Relaxed structures from a DFT study of these cases:
- C on O's site with added H near the interface of amorphous Al2O3 on bixbyite In2O3(001)
- C on O's site near the interface of amorphous Al2O3 on bixbyite In2O3(001)

They can include metastable forms and reference structures, such as a clean host or a free molecule. Learned potentials proposed many of the starting structures, and made any amorphous part.

A periodic cell (Al44CHIn48O137, charge +2, net moment 1 μB), relaxed in HSE06:
231
Lattice="10.1571 0 0 0 10.1571 0 0 0 26.5713" pbc="T T T"
O 6.519 3.94 0.213
O 1.986 4.505 0.207
O 3.887 9.431 0.347
In 2.686 7.725 0.896
In 0.113 4.949 0.971
In 7.911 2.65 1.134
In 7.61 7.714 1.101
In 0.235 9.788 1.052
In 5.295 0.54 1.239
In 2.747 2.793 1.188
In 5.315 5.372 1.183
O 9.344 1.199 2.098
O 1.197 6.382 2.129
O 6.33 9.066 2.102
O 4.208 4.025 2.311
O 4.004 6.754 2.287
O 1.731 9.118 2.405
O 8.822 4.109 2.459
O 6.783 6.3 2.476
O 9.078 8.618 2.451
O 3.683 1.315 2.551
O 6.516 1.688 2.646
O 1.449 3.578 2.675
In 7.846 0.086 3.28
In 2.656 5.21 3.285
In 10.044 2.643 3.629
In 0.493 7.726 3.598
In 5.516 7.746 3.574
In 4.93 2.627 3.767
In 2.661 0.131 3.956
In 7.842 5.218 3.959
O 4.02 8.673 4.739
O 8.787 1.245 4.823
O 6.482 3.697 4.767
O 9.127 6.78 4.786
O 6.806 9.178 4.822
O 1.384 1.686 4.857
O 1.757 6.298 4.87
O 3.701 4.063 5.065
O 9.251 4.014 5.226
O 6.337 6.479 5.166
O 1.25 9.075 5.176
O 4.109 1.281 5.293
In 7.828 2.678 6.101
In 5.281 4.985 6.101
In 2.673 7.74 6.147
In 7.767 7.776 6.148
In 0.133 0.463 6.166
In 0.154 5.564 6.183
In 5.244 9.91 6.152
In 2.712 2.613 6.307
O 6.437 1.315 7.077
O 9.153 9.121 7.154
O 1.321 4.079 7.27
O 4.04 6.252 7.272
O 6.762 4.202 7.462
O 8.711 6.36 7.543
O 3.611 9.119 7.524
O 1.58 1.214 7.576
O 9.056 1.762 7.643
O 1.255 6.906 7.589
O 6.379 8.717 7.592
In 7.747 0.125 8.363
C 3.798 2.933 8.486
In 2.433 5.461 8.543
In 5.958 2.684 8.648
In 4.835 7.798 8.739
In 0.431 2.719 8.769
In 9.869 7.812 8.753
In 2.517 0.066 9.024
H 3.863 3.94 8.959
In 7.745 5.304 9.092
O 3.597 2.043 9.483
O 6.674 1.229 9.942
O 9.048 3.684 9.871
O 6.356 6.846 9.856
O 1.26 8.735 9.898
O 8.672 9.234 9.93
O 1.589 4.217 10.037
O 3.566 6.518 9.985
O 6.372 4.082 10.271
O 9.143 6.469 10.333
O 4.016 9.346 10.287
O 1.208 1.387 10.353
In 7.766 2.755 11.323
In 5.214 5.629 11.295
In 7.686 7.806 11.311
In 0.067 10.032 11.315
In 5.186 0.505 11.415
In 2.535 2.743 11.408
In 0.064 4.953 11.368
In 2.656 7.908 11.364
O 4.067 4.071 12.119
O 6.265 9.133 12.261
O 9.13 1.409 12.383
O 1.196 6.495 12.404
O 6.381 1.841 12.606
O 6.763 6.37 12.617
O 9.054 8.801 12.627
O 1.656 9.283 12.624
O 3.603 1.359 12.726
O 8.708 4.16 12.67
O 4.004 6.907 12.688
O 1.294 3.727 12.796
In 2.696 5.334 13.434
In 7.657 0.149 13.464
In 4.902 2.78 13.84
In 0.347 7.821 13.83
In 9.944 2.781 13.966
In 5.477 7.751 13.98
In 7.843 5.348 14.201
In 2.492 0.137 14.298
O 3.796 4.246 14.796
O 8.899 7.01 14.892
O 6.958 8.967 14.885
O 4.136 9.131 14.928
O 5.786 1.284 15.145
O 1.042 1.543 15.105
O 6.7 3.6 15.075
O 8.646 1.163 15.193
O 6.061 6.142 15.279
O 2.216 6.328 15.326
O 0.989 9.108 15.306
O 9.322 4.199 15.38
Al 7.222 2.036 15.791
Al 4.754 0.2 16.047
Al 7.994 8.11 15.959
Al 10.102 0.241 16.095
O 3.315 1.21 16.235
Al 6.035 4.734 16.295
Al 3.112 4.909 16.318
O 1.613 3.921 16.459
Al 1.896 2.137 16.762
Al 0.039 4.751 16.791
Al 1.767 7.143 16.845
O 9.123 9.088 16.924
O 4.638 4.059 17.142
O 0.156 6.474 17.26
O 7.045 7.613 17.345
O 7.48 4.872 17.403
O 0.616 1.105 17.547
O 7.297 2.1 17.544
O 5.622 9.974 17.503
O 3.027 6.117 17.692
O 1.462 8.511 17.957
Al 9.84 8.152 18.335
O 9.781 3.941 18.398
Al 7.487 6.314 18.409
O 2.425 2.814 18.518
Al 8.014 3.468 18.459
Al 5.871 8.415 18.472
Al 4.15 3.219 18.621
Al 6.506 0.863 18.704
O 4.183 8.176 18.909
Al 0.743 0.723 19.292
O 5.974 6.498 19.253
Al 2.589 8.745 19.29
O 4.988 1.801 19.374
Al 3.801 6.39 19.362
O 8.796 6.981 19.426
Al 1.109 3.586 19.492
O 6.831 9.427 19.548
O 9.75 9.524 19.608
O 6.904 3.916 19.721
O 4.234 4.564 19.735
O 2.434 0.264 19.764
O 7.701 1.462 20.003
O 2.206 7.258 20.131
O 0.289 2.178 20.223
O 1.841 4.722 20.632
Al 5.925 5.28 20.622
Al 8.228 9.871 20.643
Al 3.948 1 20.782
Al 6.519 2.567 20.933
O 4.393 6.348 21.205
Al 8.526 6.831 21.241
O 3.108 2.42 21.535
Al 3.651 4.201 21.514
Al 1.583 6.306 21.466
O 5.568 1.215 21.735
Al 9.347 2.285 21.668
O 7.287 5.716 21.69
O 5.467 3.929 21.807
O 7.865 8.412 21.78
O 3.749 9.487 21.774
O 9.17 0.542 22.026
O 10.025 6.174 21.953
O 7.812 2.978 22.093
Al 4.021 7.727 22.227
O 0.244 3.398 22.593
O 2.387 7.295 22.761
Al 1.921 2.8 22.934
O 1.49 0.935 22.954
Al 6.937 4.223 23.089
O 2.826 4.456 23.082
Al 2.945 10.147 23.196
Al 6.939 8.324 23.339
Al 0.01 0.045 23.399
Al 9.979 4.987 23.368
Al 5.728 1.187 23.485
O 5.234 7.751 23.523
O 0.144 8.538 23.932
O 6.899 10.03 23.992
O 4.106 0.915 24.128
O 8.445 4.709 24.121
O 6.185 2.722 24.178
O 6.131 5.385 24.163
O 7.971 7.41 24.409
O 0.913 5.833 24.505
Al 1.779 7.633 24.483
O 2.538 9.285 24.622
O 1.724 2.998 24.705
O 9.501 1.008 24.788
Al 4.875 6.362 24.912
Al 2.441 4.764 25.034
Al 7.524 5.838 25.203
Al 7.932 0.331 25.383
O 3.174 6.78 25.373
Al 9.479 7.779 25.378
Al 0.481 2.171 25.61
Al 5.342 3.218 25.638
O 4.235 4.602 25.572
Al 3.232 0.418 25.745
O 6.088 6.722 26.285
O 0.906 8.038 26.31
O 8.637 9.13 26.312
O 4.245 1.957 26.449
O 6.96 1.143 26.539
O 8.829 6.33 26.494
O 1.599 1.084 26.568
O 9.607 3.173 26.563

A periodic cell (Al44CHIn48O137, charge +1), relaxed in HSE06:
231
Lattice="10.1571 0 0 0 10.1571 0 0 0 26.5713" pbc="T T T"
O 6.51 3.943 0.214
O 1.98 4.492 0.196
O 3.888 9.432 0.348
In 2.685 7.727 0.918
In 0.122 4.941 0.997
In 7.912 2.653 1.144
In 7.62 7.718 1.112
In 0.241 9.794 1.065
In 5.294 0.543 1.25
In 2.753 2.797 1.199
In 5.33 5.378 1.208
O 9.352 1.207 2.097
O 1.216 6.385 2.134
O 6.335 9.067 2.101
O 4.211 4.025 2.314
O 4.015 6.754 2.297
O 1.74 9.128 2.411
O 8.825 4.113 2.456
O 6.796 6.305 2.481
O 9.089 8.621 2.452
O 3.679 1.319 2.552
O 6.515 1.689 2.647
O 1.445 3.592 2.67
In 7.853 0.091 3.29
In 2.672 5.2 3.326
In 0.506 7.728 3.613
In 5.527 7.75 3.593
In 10.066 2.643 3.658
In 4.924 2.626 3.791
In 2.668 0.145 3.987
In 7.85 5.217 3.972
O 4.025 8.669 4.748
O 8.805 1.245 4.817
O 6.49 3.692 4.76
O 9.135 6.783 4.788
O 6.816 9.169 4.817
O 1.412 1.704 4.895
O 1.761 6.304 4.879
O 3.711 4.057 5.079
O 9.254 4.019 5.21
O 6.35 6.473 5.169
O 1.257 9.074 5.178
O 4.122 1.267 5.29
In 7.842 2.681 6.112
In 5.304 4.972 6.118
In 0.14 0.464 6.177
In 0.153 5.564 6.2
In 2.681 7.742 6.17
In 7.774 7.776 6.163
In 5.258 9.912 6.17
In 2.767 2.591 6.435
O 6.479 1.295 7.048
O 9.161 9.116 7.158
O 1.263 4.083 7.275
O 4.055 6.243 7.268
O 6.83 4.213 7.446
O 8.728 6.373 7.549
O 3.621 9.121 7.535
O 1.541 1.159 7.607
O 9.064 1.764 7.638
O 1.281 6.9 7.608
O 6.386 8.707 7.597
In 7.759 0.138 8.361
C 3.846 2.843 8.477
In 2.454 5.401 8.528
In 5.922 2.707 8.629
In 4.833 7.788 8.745
In 0.435 2.702 8.776
In 9.89 7.812 8.761
H 3.792 3.845 8.938
In 2.532 0.081 9.06
In 7.764 5.302 9.095
O 3.591 1.913 9.59
O 6.715 1.257 9.926
O 9.064 3.684 9.878
O 6.364 6.85 9.853
O 1.266 8.733 9.925
O 8.673 9.229 9.932
O 1.591 4.205 10.047
O 3.572 6.477 9.98
O 6.415 4.108 10.296
O 9.15 6.472 10.341
O 4.024 9.283 10.306
O 1.13 1.381 10.387
In 5.177 0.541 11.338
In 7.769 2.752 11.31
In 5.223 5.613 11.28
In 7.682 7.813 11.302
In 0.05 10.018 11.329
In 2.546 2.711 11.365
In 0.069 4.932 11.358
In 2.657 7.881 11.354
O 4.072 4.055 12.122
O 6.256 9.159 12.238
O 9.109 1.4 12.408
O 1.199 6.47 12.384
O 6.364 1.848 12.59
O 6.765 6.379 12.618
O 9.052 8.791 12.649
O 3.598 1.338 12.745
O 8.721 4.151 12.678
O 4.006 6.894 12.684
O 1.642 9.243 12.664
O 1.31 3.687 12.8
In 2.7 5.301 13.402
In 7.629 0.16 13.454
In 4.893 2.777 13.822
In 0.363 7.787 13.821
In 5.486 7.751 13.949
In 9.952 2.758 13.963
In 7.85 5.341 14.19
In 2.524 0.107 14.285
O 3.83 4.281 14.802
O 8.902 7.006 14.889
O 6.952 8.969 14.877
O 4.147 9.113 14.954
O 5.798 1.286 15.143
O 1.044 1.456 15.094
O 6.704 3.601 15.073
O 8.657 1.149 15.207
O 6.083 6.161 15.274
O 2.154 6.31 15.268
O 9.335 4.189 15.381
O 1.084 8.96 15.418
Al 7.237 2.038 15.788
Al 7.983 8.103 15.946
Al 4.768 0.203 16.046
Al 10.132 0.201 16.105
O 3.33 1.216 16.242
Al 6.01 4.741 16.266
Al 3.087 4.96 16.298
O 1.622 3.913 16.445
Al 1.72 7.298 16.706
Al 1.905 2.13 16.76
Al 0.064 4.784 16.771
O 9.122 9.079 16.914
O 4.621 4.089 17.143
O 0.162 6.514 17.237
O 7.039 7.634 17.347
O 7.459 4.888 17.387
O 0.621 1.103 17.544
O 7.301 2.11 17.547
O 5.624 9.988 17.51
O 3.013 6.212 17.62
O 1.439 8.548 17.99
Al 9.837 8.137 18.335
Al 8.008 3.499 18.433
O 9.779 3.969 18.38
Al 7.471 6.323 18.397
O 2.418 2.814 18.515
Al 5.863 8.427 18.477
Al 4.141 3.231 18.605
Al 6.509 0.875 18.707
O 4.177 8.201 18.927
O 5.964 6.515 19.247
Al 0.732 0.714 19.287
Al 3.772 6.408 19.32
Al 2.577 8.752 19.304
O 4.987 1.821 19.376
O 8.785 6.974 19.422
Al 1.093 3.588 19.475
O 6.82 9.437 19.557
O 9.729 9.525 19.61
O 6.901 3.929 19.71
O 4.212 4.585 19.712
O 2.424 0.274 19.778
O 7.693 1.465 20.017
O 2.196 7.256 20.131
O 0.271 2.179 20.205
O 1.824 4.724 20.614
Al 5.908 5.296 20.611
Al 8.218 9.873 20.648
Al 3.937 1.01 20.78
Al 6.502 2.579 20.923
O 4.377 6.351 21.196
Al 8.519 6.83 21.237
O 3.098 2.433 21.526
Al 3.633 4.218 21.492
Al 1.583 6.301 21.471
Al 9.323 2.288 21.648
O 5.556 1.226 21.735
O 7.274 5.722 21.684
O 5.449 3.94 21.789
O 7.86 8.412 21.782
O 3.745 9.492 21.774
O 9.162 0.547 22.028
O 10.02 6.175 21.95
O 7.794 2.988 22.087
Al 4.015 7.73 22.224
O 0.225 3.398 22.576
O 2.379 7.306 22.762
O 1.488 0.937 22.946
Al 1.904 2.808 22.915
Al 6.927 4.235 23.082
O 2.793 4.477 23.053
Al 2.942 10.15 23.198
Al 6.934 8.327 23.342
Al 0.006 0.053 23.399
Al 9.973 4.987 23.365
Al 5.725 1.194 23.483
O 5.229 7.756 23.518
O 0.14 8.547 23.935
O 6.897 10.038 23.991
O 4.105 0.918 24.128
O 8.438 4.716 24.115
O 6.177 2.732 24.173
O 6.13 5.397 24.157
O 7.967 7.417 24.412
O 0.906 5.838 24.502
Al 1.777 7.64 24.491
O 2.535 9.292 24.624
O 1.711 3.005 24.685
O 9.499 1.016 24.787
Al 4.866 6.354 24.918
Al 2.43 4.767 25.028
Al 7.52 5.844 25.206
Al 7.931 0.337 25.387
O 3.169 6.781 25.375
Al 9.477 7.784 25.383
O 4.223 4.595 25.538
Al 0.481 2.18 25.611
Al 5.336 3.22 25.638
Al 3.232 0.422 25.75
O 6.082 6.716 26.286
O 0.908 8.041 26.31
O 8.637 9.137 26.314
O 4.244 1.959 26.448
O 6.957 1.153 26.535
O 8.828 6.335 26.495
O 1.6 1.091 26.562
O 9.6 3.18 26.558

A periodic cell (Al44CHIn48O137, net moment 1 μB), relaxed in HSE06:
231
Lattice="10.1571 0 0 0 10.1571 0 0 0 26.5713" pbc="T T T"
O 6.449 4.008 0.155
O 1.939 4.504 0.247
O 3.869 9.493 0.351
In 2.675 7.788 0.944
In 7.865 2.696 1.109
In 0.08 4.959 1.077
In 7.604 7.766 1.142
In 0.207 9.845 1.067
In 5.286 0.581 1.242
In 2.706 2.803 1.228
In 5.348 5.444 1.259
O 9.307 1.248 2.09
O 1.188 6.44 2.136
O 6.307 9.101 2.127
O 4.189 4.05 2.218
O 4 6.803 2.32
O 1.71 9.179 2.405
O 3.653 1.353 2.532
O 8.729 4.142 2.466
O 6.786 6.352 2.522
O 9.069 8.674 2.467
O 6.494 1.738 2.62
O 1.368 3.644 2.673
In 7.817 0.132 3.323
In 2.648 5.261 3.307
In 0.471 7.771 3.64
In 9.972 2.683 3.664
In 5.516 7.768 3.665
In 4.907 2.69 3.751
In 2.666 0.166 3.98
In 7.775 5.226 4.05
O 1.347 1.726 4.834
O 6.437 3.677 4.823
O 9.082 6.823 4.79
O 4 8.722 4.752
O 6.78 9.191 4.845
O 8.758 1.276 4.851
O 3.67 4.173 4.878
O 1.71 6.373 4.876
O 4.097 1.325 5.239
O 9.201 4.045 5.223
O 6.297 6.435 5.237
O 1.247 9.132 5.186
In 0.153 0.504 6.223
In 2.647 2.735 6.189
In 7.798 2.702 6.212
In 5.228 4.88 6.25
In 0.112 5.617 6.203
In 2.668 7.797 6.189
In 7.733 7.786 6.207
In 5.225 9.982 6.206
O 6.401 1.335 7.153
O 1.187 4.117 7.232
O 4.052 6.384 7.219
O 9.166 9.135 7.163
O 6.873 4.159 7.529
O 3.639 9.194 7.54
O 1.688 1.274 7.594
O 9.12 1.739 7.634
O 8.726 6.401 7.559
O 1.295 6.908 7.615
O 6.39 8.744 7.619
C 3.978 3.47 7.789
In 7.761 0.164 8.389
In 2.524 5.387 8.458
H 3.373 3.36 8.698
In 0.485 2.712 8.769
In 5.699 2.691 8.806
In 4.854 7.792 8.757
In 9.922 7.827 8.767
In 2.677 0.172 9.114
In 7.79 5.262 9.098
O 6.403 6.824 9.841
O 6.821 1.285 9.95
O 9.121 3.67 9.89
O 1.321 8.772 9.901
O 8.711 9.224 9.936
O 4.006 1.685 10.006
O 1.696 4.153 9.999
O 3.606 6.405 9.968
O 6.423 4.083 10.334
O 9.197 6.448 10.332
O 4.088 9.138 10.317
O 1.237 1.381 10.364
In 5.189 0.524 11.348
In 7.8 2.72 11.313
In 0.135 4.889 11.322
In 5.247 5.604 11.278
In 2.682 7.839 11.32
In 7.718 7.796 11.283
In 0.117 10.011 11.311
In 2.673 2.672 11.378
O 4.135 4.042 12.17
O 6.29 9.142 12.236
O 9.178 1.376 12.399
O 1.234 6.437 12.361
O 6.42 1.81 12.643
O 6.798 6.372 12.606
O 9.091 8.778 12.631
O 8.764 4.13 12.659
O 4.032 6.876 12.684
O 1.677 9.202 12.671
O 1.358 3.655 12.764
O 3.618 1.31 12.884
In 7.674 0.132 13.441
In 2.74 5.277 13.389
In 0.386 7.757 13.795
In 4.921 2.733 13.869
In 9.998 2.735 13.935
In 5.519 7.743 13.935
In 7.87 5.316 14.158
In 2.563 0.058 14.302
O 3.824 4.25 14.815
O 8.916 6.989 14.864
O 6.984 8.954 14.882
O 4.17 9.043 14.995
O 1.056 1.405 15.088
O 6.716 3.57 15.093
O 8.675 1.122 15.212
O 5.799 1.245 15.22
O 9.337 4.162 15.342
O 6.117 6.143 15.254
O 2.144 6.276 15.256
O 1.101 8.897 15.441
Al 7.251 2.001 15.798
Al 8 8.069 15.953
Al 4.78 0.131 16.096
Al 10.137 0.17 16.099
O 3.337 1.147 16.264
Al 6.026 4.738 16.259
Al 3.052 4.923 16.287
O 1.599 3.859 16.421
Al 1.917 2.08 16.731
Al 0.054 4.766 16.726
Al 1.668 7.288 16.672
O 9.139 9.055 16.925
O 4.629 4.092 17.124
O 0.107 6.497 17.197
O 7.457 4.875 17.4
O 7.064 7.603 17.364
O 0.636 1.068 17.536
O 7.303 2.059 17.565
O 2.849 6.114 17.644
O 5.575 9.894 17.593
O 1.463 8.49 18.027
O 9.762 3.933 18.32
Al 7.996 3.473 18.417
Al 7.59 6.32 18.406
Al 9.864 8.133 18.362
O 2.453 2.77 18.47
Al 4.171 3.201 18.564
Al 5.856 8.295 18.584
Al 6.51 0.813 18.724
O 4.144 7.99 18.981
Al 0.761 0.699 19.274
O 5.011 1.813 19.384
Al 1.097 3.583 19.353
Al 3.361 6.218 19.398
O 6.212 6.593 19.407
Al 2.601 8.708 19.353
O 8.902 6.952 19.451
O 6.821 9.408 19.603
O 9.743 9.533 19.609
O 6.934 3.905 19.727
O 4.29 4.566 19.658
O 2.459 0.259 19.767
O 7.718 1.443 20.05
O 0.302 2.187 20.165
O 1.885 4.873 20.253
O 2.116 7.32 20.306
Al 5.944 5.312 20.598
Al 8.241 9.831 20.66
Al 3.931 1.018 20.777
Al 6.487 2.568 20.921
O 4.287 6.261 21.217
Al 8.567 6.783 21.254
Al 3.689 4.247 21.416
O 3.099 2.482 21.51
Al 9.257 2.263 21.554
Al 1.668 6.163 21.64
O 5.531 1.23 21.737
O 7.311 5.676 21.735
O 5.448 3.948 21.79
O 7.9 8.371 21.798
O 3.74 9.501 21.779
O 9.179 0.535 22.016
O 10.056 6.119 21.996
O 7.756 2.946 22.112
Al 3.988 7.721 22.192
O 0.144 3.392 22.489
O 2.491 4.677 22.689
Al 1.821 2.862 22.806
O 1.497 0.98 22.946
O 2.404 7.354 22.865
Al 6.943 4.243 23.085
Al 2.94 0.005 23.205
Al 6.943 8.307 23.338
Al 0.012 0.088 23.404
Al 9.966 4.958 23.394
Al 5.732 1.2 23.481
O 5.225 7.74 23.482
O 0.119 8.585 23.959
O 6.902 10.033 23.978
O 4.113 0.928 24.126
O 6.163 2.741 24.17
O 8.439 4.694 24.163
O 6.131 5.397 24.176
O 7.954 7.405 24.438
Al 1.763 7.713 24.541
O 1.644 3.161 24.585
O 0.863 5.882 24.553
O 2.501 9.363 24.658
O 9.494 1.064 24.781
Al 4.833 6.362 24.892
Al 2.322 4.871 25.139
Al 7.5 5.83 25.245
O 4.103 4.598 25.288
Al 7.929 0.36 25.373
Al 9.457 7.794 25.398
O 3.142 6.826 25.457
Al 0.468 2.266 25.574
Al 5.263 3.284 25.576
Al 3.228 0.488 25.75
O 6.028 6.732 26.29
O 0.884 8.089 26.328
O 8.619 9.163 26.314
O 4.215 2.019 26.429
O 1.589 1.186 26.527
O 6.947 1.171 26.521
O 8.793 6.36 26.54
O 9.581 3.231 26.558

A periodic cell (Al44CHIn48O137, charge -1), relaxed in HSE06:
231
Lattice="10.1571 0 0 0 10.1571 0 0 0 26.5713" pbc="T T T"
O 6.465 4.016 0.131
O 1.936 4.489 0.236
O 3.876 9.482 0.339
In 2.675 7.783 0.955
In 7.868 2.691 1.115
In 0.087 4.941 1.096
In 0.211 9.84 1.079
In 5.288 0.571 1.247
In 2.713 2.796 1.229
In 7.62 7.76 1.158
In 5.363 5.442 1.262
O 9.312 1.245 2.084
O 1.196 6.439 2.129
O 6.315 9.093 2.126
O 4.202 4.038 2.185
O 4.01 6.797 2.311
O 1.718 9.172 2.4
O 3.655 1.346 2.513
O 8.727 4.137 2.462
O 6.799 6.345 2.518
O 9.083 8.668 2.469
O 6.5 1.732 2.609
O 1.362 3.644 2.657
In 7.824 0.128 3.332
In 2.657 5.259 3.308
In 9.987 2.678 3.684
In 0.484 7.76 3.662
In 5.529 7.753 3.686
In 4.914 2.695 3.751
In 2.681 0.158 3.986
In 7.777 5.216 4.07
O 4.008 8.719 4.738
O 8.772 1.266 4.849
O 1.37 1.715 4.83
O 6.437 3.668 4.826
O 3.675 4.176 4.833
O 9.102 6.81 4.798
O 6.797 9.178 4.843
O 1.72 6.37 4.873
O 4.119 1.306 5.202
O 9.202 4.037 5.21
O 6.323 6.414 5.231
O 1.264 9.12 5.19
In 0.168 0.496 6.232
In 2.691 2.721 6.207
In 7.8 2.701 6.219
In 0.147 5.59 6.226
In 2.69 7.788 6.213
In 7.748 7.771 6.216
In 5.236 9.984 6.205
In 5.193 4.868 6.289
O 6.404 1.336 7.142
O 1.136 4.037 7.2
O 4.155 6.524 7.154
O 9.194 9.116 7.166
O 6.895 4.163 7.525
O 3.652 9.244 7.538
O 1.671 1.243 7.601
O 9.113 1.724 7.634
O 8.752 6.393 7.562
O 1.365 6.827 7.65
O 6.419 8.758 7.617
C 3.94 3.588 7.786
In 7.766 0.17 8.386
H 3.358 2.939 8.448
In 2.696 5.259 8.44
In 4.868 7.809 8.74
In 0.481 2.715 8.758
In 5.636 2.724 8.769
In 9.967 7.797 8.754
In 2.678 0.174 9.116
In 7.794 5.258 9.092
O 6.42 6.835 9.831
O 6.795 1.302 9.93
O 9.111 3.664 9.887
O 1.327 8.769 9.903
O 8.724 9.222 9.928
O 3.993 1.681 10.031
O 1.675 4.146 10.025
O 3.631 6.423 9.979
O 6.417 4.091 10.334
O 9.202 6.45 10.335
O 4.096 9.14 10.318
O 1.229 1.379 10.367
In 5.194 0.529 11.331
In 7.786 2.721 11.288
In 0.138 4.888 11.307
In 5.243 5.612 11.255
In 2.688 7.831 11.303
In 7.724 7.798 11.261
In 0.115 10.009 11.295
In 2.664 2.692 11.357
O 4.138 4.048 12.178
O 6.293 9.145 12.231
O 9.174 1.376 12.396
O 1.235 6.434 12.364
O 6.424 1.81 12.643
O 6.797 6.38 12.602
O 9.09 8.78 12.628
O 8.765 4.127 12.654
O 4.028 6.882 12.695
O 1.676 9.197 12.668
O 1.369 3.656 12.789
O 3.613 1.319 12.895
In 7.677 0.134 13.427
In 2.745 5.278 13.384
In 4.918 2.741 13.85
In 0.386 7.759 13.779
In 9.996 2.735 13.92
In 5.523 7.75 13.917
In 7.872 5.321 14.141
In 2.565 0.059 14.285
O 3.851 4.276 14.823
O 8.92 6.989 14.863
O 6.983 8.963 14.879
O 4.167 9.046 14.997
O 1.055 1.401 15.089
O 6.718 3.574 15.084
O 8.673 1.12 15.213
O 5.79 1.256 15.224
O 9.336 4.159 15.341
O 6.131 6.159 15.255
O 2.135 6.271 15.26
O 1.101 8.889 15.443
Al 7.249 2.004 15.788
Al 7.994 8.066 15.942
Al 4.776 0.136 16.092
Al 10.134 0.169 16.091
Al 6.013 4.741 16.237
O 3.335 1.149 16.281
Al 3.051 4.931 16.284
O 1.603 3.859 16.423
Al 1.911 2.076 16.724
Al 0.057 4.77 16.715
Al 1.662 7.3 16.659
O 9.136 9.053 16.92
O 4.63 4.095 17.129
O 0.106 6.5 17.199
O 7.446 4.878 17.392
O 7.064 7.61 17.364
O 0.629 1.067 17.533
O 7.303 2.058 17.56
O 2.849 6.12 17.642
O 5.572 9.894 17.591
O 1.459 8.492 18.027
O 9.757 3.935 18.312
Al 7.99 3.479 18.4
Al 7.584 6.32 18.397
Al 9.86 8.129 18.353
O 2.447 2.766 18.471
Al 4.165 3.196 18.557
Al 5.852 8.297 18.578
Al 6.51 0.811 18.718
O 4.142 7.993 18.982
Al 0.757 0.696 19.267
Al 1.09 3.582 19.343
O 5.009 1.811 19.381
Al 3.355 6.215 19.394
O 6.205 6.59 19.398
O 8.895 6.949 19.445
Al 2.597 8.707 19.351
O 6.817 9.405 19.6
O 9.738 9.529 19.605
O 6.932 3.9 19.719
O 4.284 4.56 19.656
O 2.455 0.257 19.765
O 7.715 1.437 20.049
O 0.296 2.185 20.157
O 1.875 4.875 20.241
O 2.113 7.319 20.304
Al 5.942 5.307 20.59
Al 8.238 9.826 20.656
Al 3.93 1.014 20.773
Al 6.485 2.564 20.914
O 4.285 6.257 21.211
Al 8.565 6.779 21.248
Al 3.689 4.242 21.411
Al 9.253 2.259 21.546
O 3.098 2.478 21.505
Al 1.665 6.158 21.637
O 5.531 1.225 21.734
O 7.309 5.671 21.724
O 5.447 3.944 21.782
O 7.898 8.366 21.794
O 3.737 9.497 21.771
O 9.178 0.531 22.011
O 10.053 6.114 21.99
O 7.754 2.943 22.104
Al 3.986 7.717 22.189
O 0.14 3.388 22.479
O 2.487 4.674 22.673
Al 1.818 2.858 22.798
O 1.496 0.973 22.935
O 2.4 7.351 22.86
Al 6.941 4.238 23.082
Al 2.939 0 23.2
Al 6.944 8.301 23.339
Al 0.01 0.084 23.401
Al 9.963 4.952 23.392
Al 5.734 1.195 23.478
O 5.225 7.74 23.473
O 0.115 8.581 23.954
O 6.907 10.029 23.975
O 4.114 0.92 24.116
O 6.162 2.739 24.16
O 8.435 4.689 24.157
O 6.131 5.399 24.161
O 7.954 7.396 24.434
O 0.865 5.875 24.541
Al 1.762 7.708 24.543
O 1.641 3.156 24.573
O 2.502 9.357 24.651
O 9.495 1.063 24.774
Al 4.831 6.349 24.89
Al 2.322 4.868 25.137
O 4.103 4.585 25.268
Al 7.494 5.82 25.252
Al 7.933 0.357 25.375
O 3.14 6.812 25.446
Al 9.455 7.788 25.399
Al 0.472 2.263 25.574
Al 5.266 3.277 25.574
Al 3.232 0.483 25.748
O 6.025 6.724 26.279
O 0.889 8.08 26.317
O 8.622 9.16 26.312
O 4.22 2.011 26.415
O 1.594 1.179 26.516
O 6.945 1.173 26.511
O 9.579 3.226 26.549
O 8.793 6.357 26.536
